Calculated properties

CHC(O)O adsorbed on the Ru(101̄1) surface by rev-vdW-DF2 → shortest C–Ru bond length between adsorbate and surface 2.08 Å, shortest O–Ru bond length between adsorbate and surface 2.07 Å, d_C–H of the adsorbed species 1.10 Å, C–C bond length in the adsorbate 1.47 Å, longest intra-adsorbate C-O bond length 1.42 Å